Task: estimate the r2SCAN+rVV10 with independent particles and G0W0's gap, at 589 nm result for Cs2Sn2O3 in I4/mmm (gap: G0W0, wavelength: 589, thickness: 500).
Answer: refractive index n at 589 nm (below the direct band gap) 2.06 and refractive-index anisotropy Δn at 589 nm (when below the direct energy gap) 0.009